1. hydrogen at an interstitial site near the junction of orthorhombic-phase Hf0.5Zr0.5O2(100) and amorphous SiO2, 6.2 Å into orthorhombic Hf0.5Zr0.5O2 from interface 2, bonded to 1 O in charge state +1 and to 1 Hf + 1 Zr in charge state -1: HISS (remark: one site in one model; shallow levels aren't counted; its depth differs with its charge) q_stable at EF = E_VBM of orthorhombic Hf0.5Zr0.5O2 1 e, stable charge state (EF at CBM of orthorhombic Hf0.5Zr0.5O2) -1 e
2. oxygen at an interstitial site near the junction of orthorhombic-phase Hf0.5Zr0.5O2(100) and amorphous Al2O3, z = 4.4 Å into a-Al2O3 (z = 0 at interface 1), nearest bonded atoms 3 Al at q = 0 and 3 Al at q = -2: r2SCAN (remark: one site in one model; shallow levels aren't counted; the defect moves or rebonds away from this site; its depth differs with its charge) q_stable at EF = E_VBM of orthorhombic Hf0.5Zr0.5O2 0.00 e, stable charge state (EF at CBM of orthorhombic Hf0.5Zr0.5O2) -2 e